Computed values

Calculations on Bi3Se4Br (space group C2/m) with r2SCAN+rVV10 shifted to the HSE06 gap yield a refractive index at long wavelengths of 3.44, an electronic permittivity of 11.8, a refractive index at 589 nm of 4.32, a birefringence at long wavelengths of 0.407, a birefringence at 589 nm of 0.904 and an onset of direct absorption at 1 per μm of 1.75 eV.
With r2SCAN shifted to the HSE06 gap, we obtain for ordered LiHg0.5Zn0.5Cl3 (space group R3, #146) a refractive index at long wavelengths of 1.91, an electronic permittivity of 3.65, a refractive index at 589 nm of 1.97, a birefringence at long wavelengths of 0.026, a birefringence at 589 nm of 0.026 and a Abbe number of 22.
With r2SCAN+U shifted to the HSE06 gap, we obtain for Ti19O30 (space group P1) a refractive index at long wavelengths of 2.63, an electronic permittivity of 6.91, a refractive index at 589 nm of 2.87, a birefringence at long wavelengths of 0.150, a birefringence at 589 nm of 0.359 and an onset of direct absorption at 1 per μm of 1.39 eV.
With r2SCAN shifted to the HSE06 gap, we obtain for PbTa4O11 (space group R32) a refractive index at long wavelengths of 2.22, an electronic permittivity of 4.94, a refractive index at 589 nm of 2.29, a birefringence at long wavelengths of 0.058, a birefringence at 589 nm of 0.066 and a Abbe number of 25.
Calculations on TlRb2Cs3Cl6 (space group C2/m, #12) with r2SCAN+rVV10 shifted to the HSE06 gap yield a refractive index at long wavelengths of 1.65, an electronic permittivity of 2.71, a refractive index at 589 nm of 1.67, a birefringence at long wavelengths of 0.004, a birefringence at 589 nm of 0.004 and a Abbe number of 36.
With r2SCAN+U shifted to the HSE06 gap, we obtain for Nb2MnMg2O8 (space group C2/c, #15) a refractive index at long wavelengths of 2.07, an electronic permittivity of 4.30, a refractive index at 589 nm of 2.13, a birefringence at long wavelengths of 0.069, a birefringence at 589 nm of 0.076 and a Abbe number of 23.
Calculations on Al2CoBr8 (space group C2/m, #12) with r2SCAN+U+rVV10 shifted to the HSE06 gap yield a refractive index at long wavelengths of 1.83, an electronic permittivity of 3.35, a refractive index at 589 nm of 1.87, a birefringence at long wavelengths of 0.058, a birefringence at 589 nm of 0.066 and a Abbe number of 30.
With r2SCAN+U shifted to the HSE06 gap, we obtain for MnVP2O8F2 (space group P-1, #2) a refractive index at long wavelengths of 2.09, an electronic permittivity of 4.36, a refractive index at 589 nm of 2.30, a birefringence at long wavelengths of 0.318, a birefringence at 589 nm of 0.494 and an onset of direct absorption at 1 per μm of 2.57 eV.
With r2SCAN+rVV10 shifted to the HSE06 gap, we obtain for PbSr2BaCl8 (space group Pmmm, #47) a refractive index at long wavelengths of 1.81, an electronic permittivity of 3.28, a refractive index at 589 nm of 1.85, a birefringence at long wavelengths of 0.007, a birefringence at 589 nm of 0.008 and a Abbe number of 33.
Calculations on Tl4SrU3O12 (space group Im-3m) with r2SCAN shifted to the HSE06 gap+SOC yield a refractive index at long wavelengths of 2.23, an electronic permittivity of 4.99, a refractive index at 589 nm of 2.32, a Abbe number of 18, an onset of direct absorption at 1 per μm of 3.30 eV and a calculated onset above band gap of 0.40 eV.
With r2SCAN shifted to the HSE06 gap, we obtain for Be2Ba3O5 (space group P21/c, #14) a refractive index at long wavelengths of 1.81, an electronic permittivity of 3.29, a refractive index at 589 nm of 1.84, a birefringence at long wavelengths of 0.018, a birefringence at 589 nm of 0.018 and a Abbe number of 41.
Calculations on Cs2RbYF6 (space group P-1) with r2SCAN shifted to the HSE06 gap yield a refractive index at long wavelengths of 1.47, an electronic permittivity of 2.15, a refractive index at 589 nm of 1.47, a birefringence at long wavelengths of 0.002, a birefringence at 589 nm of 0.002 and a Abbe number of 87.
Calculations on YPaS4 (space group C2/m) with r2SCAN+rVV10 shifted to the HSE06 gap yield a refractive index at long wavelengths of 2.41, an electronic permittivity of 5.82, a refractive index at 589 nm of 2.59, a birefringence at long wavelengths of 0.331, a birefringence at 589 nm of 0.420 and an onset of direct absorption at 1 per μm of 2.75 eV.
Calculations on PbCoHBP2O9 (space group P-1) with r2SCAN+U shifted to the HSE06 gap yield a refractive index at long wavelengths of 1.75, an electronic permittivity of 3.08, a refractive index at 589 nm of 1.78, a birefringence at long wavelengths of 0.023, a birefringence at 589 nm of 0.024 and a Abbe number of 51.
Calculations on Ra2CmTaO6 (space group Fm-3m, #225) with r2SCAN shifted to the HSE06 gap yield a refractive index at long wavelengths of 2.06, an electronic permittivity of 4.23, a refractive index at 589 nm of 2.10, a Abbe number of 33, an onset of direct absorption at 1 per μm of 4.11 eV and a calculated onset above band gap of 0.02 eV.
Calculations on MgPtF6 (space group C2/m) with r2SCAN+rVV10 shifted to the HSE06 gap yield a refractive index at long wavelengths of 1.63, an electronic permittivity of 2.67, a refractive index at 589 nm of 1.65, a birefringence at long wavelengths of 0.095, a birefringence at 589 nm of 0.101 and a Abbe number of 46.
With r2SCAN shifted to the HSE06 gap, we obtain for CrLi2PoO6 (space group R3, #146) a refractive index at long wavelengths of 2.56, an electronic permittivity of 6.57, a refractive index at 589 nm of 2.98, a birefringence at long wavelengths of 0.346, a birefringence at 589 nm of 0.507 and an onset of direct absorption at 1 per μm of 2.58 eV.
Calculations on Er3Na3TeS8 (space group R-3m, #166) with r2SCAN shifted to the HSE06 gap yield a refractive index at long wavelengths of 2.52, an electronic permittivity of 6.35, a refractive index at 589 nm of 2.81, a birefringence at long wavelengths of 0.262, a birefringence at 589 nm of 0.428 and an onset of direct absorption at 1 per μm of 2.66 eV.
With r2SCAN+U shifted to the HSE06 gap, we obtain for SmUO4 (space group R-3m) a refractive index at long wavelengths of 2.18, an electronic permittivity of 4.76, a refractive index at 589 nm of 2.25, a birefringence at long wavelengths of 0.104, a birefringence at 589 nm of 0.109 and a Abbe number of 21.
With r2SCAN+U+rVV10 shifted to the HSE06 gap, we obtain for VSn2TlCl8 (space group P-1, #2) a refractive index at long wavelengths of 2.04, an electronic permittivity of 4.15, a refractive index at 589 nm of 2.11, a birefringence at long wavelengths of 0.104, a birefringence at 589 nm of 0.126 and an onset of direct absorption at 1 per μm of 3.03 eV.
Calculations on UNaK2Cl6 (space group P21/c, #14) with r2SCAN+U shifted to the HSE06 gap yield a refractive index at long wavelengths of 1.67, an electronic permittivity of 2.78, a refractive index at 589 nm of 1.70, a birefringence at long wavelengths of 0.005, a birefringence at 589 nm of 0.005 and a Abbe number of 21.
With r2SCAN+rVV10 shifted to the HSE06 gap, we obtain for C10H7BrN2 (space group P21/c, #14) a refractive index at long wavelengths of 1.86, an electronic permittivity of 3.44, a refractive index at 589 nm of 1.92, a birefringence at long wavelengths of 0.223, a birefringence at 589 nm of 0.247 and a Abbe number of 19.
With r2SCAN shifted to the HSE06 gap, we obtain for Ca8Sb4H2O (space group I4/mmm) a refractive index at long wavelengths of 2.81, an electronic permittivity of 7.88, a refractive index at 589 nm of 3.38, a birefringence at long wavelengths of 0.046, a birefringence at 589 nm of 0.128 and an onset of direct absorption at 1 per μm of 1.87 eV.
Calculations on Cs2H2SiP4O14 (space group P-1, #2) with r2SCAN shifted to the HSE06 gap yield a refractive index at long wavelengths of 1.55, an electronic permittivity of 2.39, a refractive index at 589 nm of 1.56, a birefringence at long wavelengths of 0.024, a birefringence at 589 nm of 0.025 and a Abbe number of 85.